{"formula": "bare Ru(0001)", "case": "tris(acetylacetonato)ruthenium adsorbed on a full inhibitor layer of butanethiol (bound by BuSH → C4H9S* + ½ H2; 5.7 per nm²), less one molecule per cell,, 1.57 nm² cell", "xc": "optB88-vdW//r²SCAN+rVV10", "remark": "not checked against measurements", "molecular adsorption energy (negative if bound) [eV]": -1.34}
{"formula": "bare W(110)", "case": "H2O adsorbed on a full inhibitor layer of C6H6 (bound by C6H6 → C6H5* + ½ H2; 2.7 per nm²), 1.48 nm² cell", "xc": "rev-vdW-DF2//r²SCAN+rVV10", "remark": "r2SCAN+rVV10 missed its lab check on layers' densities and losses; includes a rearrangement of the surface", "molecular adsorption energy (negative if bound) [eV]": -0.29}
{"formula": "aminated (001) facet of monoclinic HfO2 with bridge sites occupied by NH2 at 3.8 groups/nm² and OH at 3.8 groups/nm²", "case": "Mo(CO)6 adsorbed, 1.06 nm² cell", "xc": "optB88-vdW//r²SCAN+rVV10", "remark": "not checked against measurements; the slab has a lower form", "molecular adsorption energy (negative if bound) [eV]": -0.66}
{"formula": "a-SiO2 with an OH site density of 4.1 sites/nm²", "case": "tricarbonyl(trimethylenemethane)ruthenium adsorbed on a full inhibitor layer of octylphosphonic acid (bound by OctPO3H2 + OH* → PC8H18O3* + H2O; 4.1 per nm²), less one molecule per cell,, 1.45 nm² cell", "xc": "HSE06-D3(BJ)//r²SCAN+rVV10", "remark": "not checked against measurements; one patch of a glass that a learned potential made; the reference layer relaxed to a lower form; the slab has a lower form", "molecular adsorption energy (negative if bound) [eV]": -0.54}
{"formula": "clean Cu(111) surface", "case": "bis(cyclopentadienyl)dimethylhafnium adsorbed on a full inhibitor layer of pyridine (bound by pyridine → C5H4N* + ½ H2; 4.7 per nm²), less one molecule per cell,, 1.48 nm² cell", "xc": "r²SCAN+rVV10", "remark": "not checked against measurements", "molecular adsorption energy (negative if bound) [eV]": -0.73}
{"formula": "bare TiN(100) slab", "case": "(ethylcyclopentadienyl)(pyrrolyl)ruthenium adsorbed on a full inhibitor layer of acetylacetone (enol) (bound by Hacac → C5H7O2* + ½ H2; 3.4 per nm²), less one molecule per cell,, 1.78 nm² cell", "xc": "optB88-vdW//r²SCAN+rVV10", "remark": "not checked against measurements", "molecular adsorption energy (negative if bound) [eV]": -0.84}